{"formula": "wurtzite AlN", "sg": "P63mc", "case": "Ge on Al's site next to Li on Al's site, charge +1, spin 1, about C1 symmetry, nucleus: Al with 4 N at 1.87 to 1.90 Å, 4.62 Å from the atom with the most spin", "xc": "PBEsol on HSE06 geometries", "remark": "the ground state is unsure", "²⁷Al C_Q [MHz]": 4.61, "atomic spin population (Voronoi partitioning) [electrons]": -0.001}
{"formula": "α-alumina", "sg": "R-3c", "case": "Au incorporated on the Al sublattice, charge 0, spin 1, about C3 symmetry, nucleus: Al with 6 O at 1.84 to 1.97 Å, 2.85 Å from the atom with the most spin, mean of 3 alike", "xc": "r2SCAN on HSE06 geometries", "²⁷Al C_Q [MHz]": -1.96, "atomic spin population (Voronoi partitioning) [electrons]": -0.003}